DFT results

hcp Rh (10-11) surface (P63/mmc, No. 194), 6.2 Å thick film | RPBE | vacuum work function 4.94 eV; vs expt.: Rh (Fm-3m): work function = 4.98 eV (thermionic)
HfTe2 (hafnium telluride) (P-3m1, No. 164), sheet, layer count 2 | LDA | vacuum work function 5.01 eV